DFT results

We ran DD-PBE0 on HSE06 geometries on As on Si's site next to interstitial O in 4H-SiC (space group P63mc) (4H polytype, charge 0, spin 1/2, on the quasi-cubic site of Si, about C1 symmetry, nucleus: Si with 4 C at 1.88 to 1.89 Å, 2.73 Å from the atom with the most spin) (remark: this charge is never the stable one; probably depends on the cell's size) and found that its Voronoi spin population of the atom is 0.052 electrons.

We ran LAK on r2SCAN geometries on a Zn atom (bonded to 4 O; 3.06 Å from the defect) at an O vacancy (charge +2; the missing O was bonded to 3 In; nearest metals In at 2.3 Å, In at 2.4 Å, In at 2.7 Å, Ga at 3.0 Å and Zn at 3.1 Å) in amorphous In-Ga-Zn-O (In:Ga:Zn = 4:2:3) (remark: such values missed their lab check; a learned potential made the glass; includes a lasting rearrangement of the glass) and found that its ⁶⁷Zn C_Q is 23.3 MHz.

We ran r2SCAN+rVV10 on an antiparallel bilayer of SnSe2 in AbC AcB stacking (under a vertical pressure of 2 GPa, sites lettered from the bottom, anions in capitals) (remark: not checked against measurements) and found that its VB maximum at 0.29 of the Γ-to-M segment (upper vacuum level set to zero) is -6.276 eV, its layer 1 contribution to the VBM (layers counted from the bottom) is 60 %, its layer 2 contribution to the VBM (layers counted from the bottom) is 40 %, its CBM at M vs. vacuum (top surface) is -5.313 eV, its CBM weight on layer 1 from the bottom is 33 % and its CBM weight on layer 2 from the bottom is 67 %.

When a near-interface Ge dangling-bond defect backed by one Ge and two Si at SiO2 on relaxed Si0.75Ge0.25(001) (0.9 Å into the Si0.75Ge0.25 from interface 1, Fermi level at the VBM of Si0.75Ge0.25, against H2 molecules) is calculated with hybrid DFT (HSE06) (remark: one site in one model; not checked against measurements), the formation energy starting from the H-saturated site, charge state q = +1 is 1.27 eV, the formation energy starting from the H-saturated site, charge state q = 0 is 1.00 eV and the formation energy starting from the H-saturated site, charge state q = -1 is 1.48 eV.

We ran B3LYP-D4/C-PCM on F⁻-induced Si–C bond scission in Si(CH3)2(OH)–CH3 (low-k SiCOH cluster model) in aqueous solution (3 additional explicit water molecules, 1 M etchant, direct pathway without adduct formation) (remark: this method missed its lab check) and found that its G(top) − G(bottom) at 25 °C for the two points that set the ωB97M-V barrier is 194.8 kJ/mol.

When an In atom (neighbours O at 2.11, 2.16, 2.19, 2.20, 2.26 and 2.37 Å; nearest metal Zn at 2.92 Å; 5.16 Å from the defect) at an O vacancy (charge +1; the missing O was bonded to 2 In and 2 Zn; nearest metals Zn at 1.9 Å, In at 2.0 Å, In at 2.1 Å, Zn at 2.3 Å and Zn at 3.1 Å) in amorphous In-Zn oxide (In:Zn = 1:1) is calculated with HSE06 on r2SCAN geometries (remark: a learned potential made the glass; it may ionize in a larger cell; this form is never the stable one in HSE06), the s-channel spin population in the atom's projector augmented-wave sphere is 0.003 electrons, the p-projected spin density integrated over the atomic PAW sphere is 0.001 electrons and the atomic d spin population ρd within the PAW radius is 0.000 electrons.

When gaseous Ta(NEt)I3⁺ (doublet, cation of: (ethylimido)triiodotantalum) is calculated with ωB97X-D3(BJ), the R_Ta–N is 1.843 Å, the min. Ta-I distance (centre to ligand) is 2.545 Å, the longest Ta–I distance from the central atom to a ligand is 2.558 Å, the θ_min(I–Ta–I) is 111 deg, the maximum I–Ta–I valence angle is 114 deg and the min ∠I-Ta-N is 102 deg.

When the elementary step CH3CH(O)CH2NCH2* → CH3CH(O)CH2NCH* + H* on the Ni-terminated (100) surface of δ-Ni2Si (axes b < a < c) is calculated with RPBE//rev-vdW-DF2 (remark: not checked against measurements), the ΔE of reaction with adsorbates at infinite separation is 0.27 eV.

We ran ωB97M-V/SMD//B3LYP-D4 on the second transition state in the aqueous cleavage of the Si-O bond of Si(OH)3-OSi(OH)3 (a cluster model of SiO2) by water (1 further explicit water, in pure water, associative path; at this point: Si-O breaks and 2 H transfers) and found that its WBI of the Si–O bond to the leaving group is 0.49, its intrinsic atomic orbital (IAO) charge on the Si center is 1.88 e and its partial charge on the leaving oxygen from intrinsic atomic orbital analysis is -1.02 e.

When the reaction MoCl5 → MoCl4* + Cl* at a full inhibitor layer of butylphosphonic acid (bound by BuPO3H2 → PC4H10O3* + H*; 3.8 per nm²), less one molecule per cell, on bare TiSi2(001) in the C54 phase (1.57 nm² supercell) is calculated with r2SCAN+rVV10 (remark: an unconfirmed saddle; other bonds change too; the slab has a lower form), the transition-state Mo–Cl distance (reacting atoms) is 3.31 Å, the transition-state Mo–Si distance (reacting atoms) is 2.60 Å and the transition-state Cl–Si distance (reacting atoms) is 2.22 Å.

When the reaction MoCl5 → MoCl4* + Cl* at a full inhibitor layer of butylphosphonic acid (bound by BuPO3H2 → PC4H10O3* + ½ H2; 5.4 per nm²) on clean Cu(111) (1.48 nm² supercell) is calculated with rev-vdW-DF2//r2SCAN+rVV10 (remark: not checked against measurements; the inhibitors move aside, over an unknown barrier), the reaction energy from the separated reactants to the adsorbed products is 1.59 eV.

We ran r2SCAN-D4//ωB97X-D3(BJ) on the gas-phase dissociative ionization e⁻ + SnH(OMe)3 → SnH(OMe)2⁺ + OCH3 + 2 e⁻ (remark: not checked against measurements) and found that its thermodynamic threshold energy at 0 K is 10.39 eV.

We ran r2SCAN+rVV10 on one HCl molecule in SiO2 (amorphous, low density) (site of lowest insertion energy in one supercell, nearest atom of the unperturbed glass 3.28 Å from its center, tightest contact H–O 2.03 Å) (remark: not checked against measurements; the glass is a bond-switching model) and found that its dissolution energy (referenced to the free gas, negative if favorable) is -0.41 eV and its zero-point vibrational energy (ZPVE) correction to the solution energy is 0.05 eV.

We ran DFT (r2SCAN) on an O atom (bonded to 2 Ga and 1 Zn; 2.56 Å from the defect) at an O vacancy holding two H (charge 0; as two H on metals; the missing O was bonded to 3 In and 1 Ga; nearest metals Ga at 1.9 Å, In at 2.3 Å, In at 2.4 Å, In at 2.8 Å and In at 3.6 Å) in amorphous InGaZnO4 with a low mass density of 5.53 g cm⁻³ (remark: such values missed their lab check; a learned potential made the glass; includes a lasting rearrangement of the glass) and found that its C_Q (e²qQ/h) of ¹⁷O is 5.28 MHz and its electric-field-gradient (EFG) asymmetry η is 0.62.

When CH2CH2OH on Ir(111) is calculated with r2SCAN+rVV10//rev-vdW-DF2 (remark: the same calculation in rev-vdW-DF2 missed its lab check), the formation energy relative to CH4(g), H2O(g) and H2(g) is 1.10 eV.

When the reaction O-H* + Ta(NMe2)5 → O-Ta(NMe2)4* + HNMe2 (Ta(NMe2)5 = pentakis(dimethylamido)tantalum) on a-Al2O3 (7.2 OH/nm²) (1.11 nm² slab cell, gas phase at 10 Pa) is calculated with transition-state theory on r2SCAN+rVV10 (remark: this method missed its lab check on sticking probabilities; crowded by its periodic images; includes a rearrangement of the surface; one patch of a glass that a learned potential made; other bonds change too; the slab has a lower form), the log10(r_net / s⁻¹) per site at 150 °C, competing reactions neglected is 4.1, the log10(r_net / s⁻¹) per site at 250 °C, competing reactions neglected is 4.1, the log10(r_net / s⁻¹) per site at 350 °C, competing reactions neglected is 4.0 and the log10(r_net / s⁻¹) per site at 450 °C, competing reactions neglected is 4.0.

We ran r2SCAN+rVV10 on the reaction RuCp2 → C10H9Ru* + H* (by C-H scission; RuCp2 = bis(cyclopentadienyl)ruthenium) on TiN(111), with a full layer of O in the places of the next N, and H on one O in three (0.93 nm² cell) (remark: not checked against measurements) and found that its reaction energy from the separated reactants to the adsorbed products is 1.12 eV.

When the O atom (of those within 4 Å) whose 1s level changes most at an O vacancy holding one H (charge -1; with two electrons trapped on metals) in amorphous In-Ga-Zn-O (In:Ga:Zn = 5:1:6) is calculated with LAK on r2SCAN geometries (remark: such values missed their lab check; a learned potential made the glass; most sites may ionize in a larger cell; some sites aren't minima in HSE06; some sites include a lasting rearrangement of the glass; most sites are probably less stable than at charge +1), the unsigned ¹⁷O QCC (C_Q), avg. of 12 sites is 3.13 MHz, the lower end of the range of ¹⁷O C_Q magnitudes across 12 sites is 1.48 MHz, the maximum magnitude of the ¹⁷O quadrupolar coupling constant C_Q over 12 sites is 4.87 MHz and the site-to-site variation in the absolute ¹⁷O quadrupole coupling constant C_Q (1σ, 12 sites) is 1.09 MHz.

When H interstitial in amorphous In-Zn-O (In:Zn = 5:1) (174-atom cell, configuration 3) is calculated with HSE06 + transition-state theory with r2SCAN prefactors (remark: a learned potential made the glass; the activation energy is too high, to judge by measurements; corrected for the glass's own relaxation), the common logarithm of the defect's diffusion coefficient in cm² s⁻¹, charge state +1, 100 °C is -15.6, the common logarithm of the defect's diffusion coefficient in cm² s⁻¹, charge state +1, 200 °C is -12.6, the common logarithm of the defect's diffusion coefficient in cm² s⁻¹, charge state +1, 300 °C is -10.7 and the common logarithm of the defect's diffusion coefficient in cm² s⁻¹, charge state +1, 400 °C is -9.3.

When the reaction O(surface) + Br2(g) → 2 Br(surface) + 1/2 O2(g) on initially clean anatase TiO2(101) after substitution of 2.6 O atoms per nm², each by 2 Br (1.16 nm² surface cell) is calculated with RPBE//r2SCAN+rVV10 (remark: not checked against measurements), the average reaction energy from zero to this coverage is 1.12 eV.

We ran r2SCAN+rVV10 on the AbBcA BaCcB structure of bilayer α-In2Se3 with octahedral sides in and tetrahedral sides out (biaxial strain of -4%, stacking sequence read from the bottom up, capital letters denote anions) (remark: not checked against measurements; a layer's own planes slip at some shifts, so it may keep its form only by symmetry) and found that its VB maximum at 0.17 of the Γ-to-M segment (upper vacuum level set to zero) is -4.933 eV, its layer 1 contribution to the VBM (layers counted from the bottom) is 55 %, its layer 2 contribution to the VBM (layers counted from the bottom) is 45 %, its Γ-point CB edge position vs. top vacuum level is -3.911 eV, its CBM weight on layer 1 from the bottom is 49 % and its CBM weight on layer 2 from the bottom is 51 %.

When the gas-phase reaction SnCl3(OiPr) → SnCl3(OH) + propene is calculated with ωB97M(2)//PBE0-D3(BJ) (remark: not checked against measurements), the ΔH‡ (298 K), one step is 227.8 kJ/mol.

We ran DD-PBE0 on HSE06 geometries on Si on the Al site (SiAl) in AlN (charge 0, spin 1/2, about Cs symmetry, nucleus: Al with 4 N at 1.88 to 1.90 Å, 3.15 Å from the atom with the most spin) (remark: this charge is never the stable one; the isotropic part lacks core polarization) and found that its a_iso(²⁷Al) is 70.1 MHz and its ²⁷Al anisotropic hyperfine constant b (A∥ = a + 2b) is 2.54 MHz.

We ran rev-vdW-DF2 on the reaction Co(tmeda)* → Co* + tmeda* on Si-terminated CoSi2(111) precovered with 16.1 Si per nm² (1.12 nm² cell, tmeda: tetramethylethylenediamine) (remark: this method puts whole depositions too far uphill) and found that its ΔE of reaction with adsorbates at infinite separation is 0.64 eV.